DFT results

* a 2-atom Bi cluster on monolayer MoTe2, lowest heaped or upright form: r2SCAN+rVV10 shortest Bi-Bi distance within the cluster 2.67 Å, shortest distance to a surface Te atom 3.66 Å, net Bader charge on the cluster 0.03 e, net Hirshfeld spin moment on the cluster 0.1 μB, adhesion energy against the free cluster frozen in this shape (positive if bound) 0.35 eV